Computed values

Calculations on the reaction O-Hf(OiPr)3* → O-Hf(OH)(OiPr)2* + MeCH=CH2 (alkene elimination; following O-H* + Hf(OiPr)4 → O-Hf(OiPr)3* + iPrOH; the grafted Hf is bonded to one O and one OH of the surface) on low-cristobalite SiO₂(101) carrying 4.9 single (Q³) SiOH groups per 100 Å² (computational cell spanning 1.63 nm^2) with r²SCAN+rVV10 (remark: not checked against measurements) yield an activation barrier of 1.62 eV and a reverse barrier (from the adsorbed products) of 1.03 eV.

With rev-vdW-DF2//r²SCAN+rVV10, we obtain for the etch step (*N)2SiF2 + HF(g) → (*N)SiF3 + *NH (HF breaking the Si-N back bond, with a neighbouring group of the surface as the proton's relay; once the site has reacted with 1 HF) on Si₃N₄ (amorphous, surface NH₂: 4.3 nm⁻², surface NH: 4.3 nm⁻²) (fourfold-coordinated Si, initially 1.59/1.61 Å from its F neighbors and 1.73/1.75 Å from its N neighbors, 1.73 Å bond dissociates, 1.16 nm² simulation cell) (remark: r2SCAN+rVV10 missed its lab check on barriers; a proton is already shared or passed in the adsorbed state; its edge-sharing tetrahedra may be unusually reactive; one patch of a glass that a learned potential made; one site of one small amorphous model; the surface is metastable, as it has a lower form) an activation barrier (from the adsorbed state) of 1.94 eV.

With rev-vdW-DF2//r²SCAN+rVV10, we obtain for the reaction Sb(CH3)3(g) → Sb(CH3)2* + CH3* (dissociative adsorption; the two halves go to facing atoms of two dimer rows) at whichever two nearby dimer atoms give the lowest path (bare Ge and bare Ge) on clean Ge(001)-2×1 (2.56 nm² cell) (remark: r2SCAN+rVV10 missed its lab check on barriers) an activation barrier (from the adsorbed state) of 1.01 eV, a transition-state energy (relative to the separated reactants) of -0.18 eV and a reverse barrier of 1.26 eV.

With r²SCAN+rVV10, we obtain for the reaction AlCl2* → AlCl* + Cl* (decomposition of an adsorbed fragment; the group's Cl moves to a surface Si atom that is three or more bonds from its site) at neighbouring atoms of two dimers in one row (Si-AlCl2 and Si-Cl) on otherwise pristine Si(001)(2×1) (computational cell spanning 2.36 nm^2) (remark: this method missed its lab check on barriers; a higher saddle may lie on the way; the surface rearranged as it relaxed) an activation barrier of 0.12 eV, a reverse barrier of 0.08 eV and an overall barrier (largest rise from any state to a later one) of 0.40 eV.